At the PBEsol on HSE06 geometries level, Ni at an interstitial site in sapphire (Al₂O₃) (charge +2, spin 1, about S6 symmetry, nucleus: Ni with 6 O at 1.97 Å and 2 Al at 2.24 Å, part of the defect and with the most spin) (remark: transition-metal guests' couplings missed their lab check; much of the isotropic part may be the PAW potential's error; the orbital term is left out, and may be large) shows an isotropic ⁶¹Ni hyperfine interaction of 56.8 MHz.

At the PBEsol on HSE06 geometries level, a Ni atom occupying a Si lattice site in sinoite (Si₂N₂O) (charge 0, spin 2, about C1 symmetry, nucleus: Ni with 1 O at 1.77 Å and 3 N at 1.84 to 1.90 Å, part of the defect and with the most spin) (remark: transition-metal guests' couplings missed their lab check; much of the isotropic part may be the PAW potential's error; the orbital term is left out, and may be large) shows an isotropic ⁶¹Ni hyperfine interaction of 37.4 MHz.